DFT results

| Compound | Space group | System | Functional | Bader charge of the Pd atom (defect charge +1) [e] | Bader charge of the Pd atom (defect charge -1) [e] | Bader charge of the Pd atom (defect charge -3) [e] |
|---|---|---|---|---|---|---|
| As2Se3 | C2/m | Pd on As's site, on the 4i site with 3 Se neighbours at a mean 2.47 Å | r2SCAN+rVV10 | 0.21 | 0.20 | 0.02 |